DFT results

| Crystal | Case | Theory | Remark | Arrhenius activation energy of molecular desorption (250 °C) [eV] | Log10 of the rate constant of molecular desorption in s⁻¹ (150 °C) | Log10 of the rate constant of molecular desorption in s⁻¹ (250 °C) | Log10 of the rate constant of molecular desorption in s⁻¹ (350 °C) |
|---|---|---|---|---|---|---|---|
| methylated amorphous SiO2 with 2.8 Si-CH3/nm² and 1.4 OH/nm² (model of SiOCH) | (cyclopentadienyl)tris(dimethylamido)hafnium adsorbed, cell footprint 1.45 nm² | transition-state theory on rev-vdW-DF2//r²SCAN+rVV10 | not checked against measurements; one patch of a glass that a learned potential made; the slab may have a lower form | 0.83 | 9.8 | 11.7 | 12.9 |